{"compound": "Fe-Co-Ga compound FeCo3Ga2", "space_group": "P4/mmm", "system": "manganese dopant on an iron site (Mn_Fe), 1 of 4 replaced", "method": "DFT-r2SCAN", "remark": "doubtful", "maximum spin magnetic moment on a single atom [μ_B]": 3.446}
{"compound": "Ag-Cu compound Ag3Cu", "space_group": "P-6m2", "system": "(11-20) surface, 5.6 Å thick", "method": "DFT-r2SCAN", "average nearest-neighbor distance [Å]": 2.602, "extent of the slab's atomic coordinates along the surface normal [Å]": 4.188, "minimum nearest-neighbour distance [Å]": 2.424}
{"compound": "ceria (CeO2)", "space_group": "Fm-3m", "experimental value": "band gap = 3.2 eV (cubic)", "method": "r2SCANh", "calculated band gap E_g [eV]": 3.06}
{"compound": "TlHBr2", "system": "film, in (100) orientation,, approximately 7 Å thick, indexed in the unit cell of the ordered structure", "method": "HISS+SOC", "calculated band gap E_g [eV]": 3.57}
{"compound": "InB4P5", "space_group": "Imm2", "system": "Al substituting for In, 1 in 5", "method": "r2SCAN+SOC", "DOS within ~0.4 eV of E_F [states/eV per atom]": 0.038}
{"compound": "pentavanadium octasulfide", "space_group": "C2/m", "system": "nickel dopant on a vanadium site (Ni_V) (site 1 of 3), 1 of 10 replaced", "method": "DFT-PBEsol", "substitution energy [eV]": 1.66}
{"compound": "HfTa3C3", "space_group": "R3m", "method": "DFT-r2SCAN", "unit cell dimension a [Å]": 3.159, "lattice parameter c [Å]": 30.79}
{"compound": "ordered MgSn0.5Si0.5N2", "space_group": "P222_1", "system": "neutral silicon monovacancy (V_Si), supercell size: 32 atoms", "method": "DFT-r2SCAN", "maximum spin magnetic moment on a single atom [μ_B]": 0.724}
{"compound": "NiCu5Al4", "space_group": "Cm", "system": "(010) surface, 8.1 Å film", "method": "DFT-r2SCAN", "DOS within ~0.2 eV of E_F [states/eV per atom]": 0.381}
{"compound": "Sr-Ti-Pt-Al compound SrTiPt2Al", "space_group": "I-4m2", "system": "neutral aluminum-on-titanium antisite (Al_Ti), supercell size: 25 atoms", "method": "DFT-PBEsol", "DOS within ~0.4 eV of E_F [states/eV per atom]": 0.763}
{"compound": "ordered CdSe0.25S0.25Te0.5", "space_group": "I-4", "method": "mBJ", "direction-averaged hole mass m_h (harmonic mean) [m_e]": 0.420}
{"compound": "Li-Ac-Bi compound Li3AcBi2", "space_group": "P-3m1", "system": "(11-20) surface, 7.1 Å thick", "method": "DFT-HSE06", "E_vac − E_VBM [eV]": 4.15}
{"compound": "Na3Cu3P2Se4S4", "space_group": "P1", "method": "PET-OMat-S+D3(BJ) (machine-learned potential)", "ΔE_f [eV atom⁻¹]": -0.52}
{"compound": "ordered Sr0.25Ca0.75ZrN2", "space_group": "C2/m", "method": "DFT-r2SCAN", "ρ [g/cc]": 5.261, "average nearest-neighbor distance [Å]": 2.312, "unit cell dimension a [Å]": 11.65, "length of lattice vector b [Å]": 6.686, "lattice parameter c [Å]": 6.775, "interaxial angle β in the conventional cell [°]": 125.0}
{"compound": "Nb-Rh-Co compound NbRhCo4", "space_group": "F-43m", "system": "zinc dopant on a cobalt site (Zn_Co), 1 of 16 replaced", "method": "DFT-r2SCAN", "DOS within ~0.4 eV of E_F [states/eV per atom]": 0.936, "near-E_F spin polarization [%]": -56.35, "net spin magnetisation per cell [μ_B]": 26.31, "maximum spin magnetic moment on a single atom [μ_B]": 1.921}
{"compound": "ordered Hf0.5Zr0.5NbN2", "space_group": "P-6m2", "system": "boron dopant on a nitrogen site (B_N) (next to 3 Nb and 3 Zr), 1 of 16 replaced", "method": "r2SCAN+SOC", "DOS within ~0.4 eV of E_F [states/eV per atom]": 0.364}
{"compound": "Ta-Nb-Rh compound Ta4Nb5Rh", "space_group": "P4/mmm", "system": "(101) surface, 9.6 Å thick", "method": "r2SCAN+rVV10", "remark": "doubtful: it includes the strain energy of another functional's geometry", "γ_surf [J/m²]": 3.00}
{"compound": "ordered Ba0.5Sr0.5Tl2O2", "space_group": "P2/m", "method": "HSE06+D3(BJ)", "remark": "doubtful: it includes the strain energy of another functional's geometry", "mixing enthalpy with respect to R-3m SrTl2O2 and R-3m BaTl2O2 [meV per atom]": 5.664}
{"compound": "zirconium antimonide Zr2Sb", "space_group": "I4/mmm", "system": "(100) surface, 8.2 Å thick", "method": "DFT-r2SCAN", "work function φ [eV]": 3.70}
{"compound": "copper silver aluminum telluride CuAgAl2Te4", "space_group": "I-4", "method": "DFT-r2SCAN", "volume per atom [Å³/atom]": 29.0}
{"compound": "Y-Pd-Al compound YPd4Al3", "space_group": "R-3m", "system": "neutral aluminum monovacancy (V_Al) (7-fold site), 32-atom simulation cell, with respect to the elemental phases", "method": "DFT-r2SCAN", "ΔE_f [eV]": 2.34}
{"compound": "Zr-Cd compound ZrCd", "space_group": "P4/nmm", "system": "(110) surface, 4.3 Å thick", "method": "DFT-PBEsol", "γ_surf [J/m²]": 1.37}
{"compound": "ZrCu7Al5", "space_group": "Cm", "system": "neutral Al vacancy (next to 4 Al, 6 Cu and 2 Zr), 26-atom cell", "method": "HSE03", "DOS within ~0.4 eV of E_F [states/eV per atom]": 0.338}
{"compound": "rubidium gold telluride RbAuTe", "space_group": "P6_3/mmc", "system": "arsenic dopant on a tellurium site (As_Te), 1 of 8 replaced", "method": "DFT-HSE06", "remark": "doubtful", "net spin magnetisation per cell [μ_B]": 0.000, "maximum spin magnetic moment on a single atom [μ_B]": 0.000}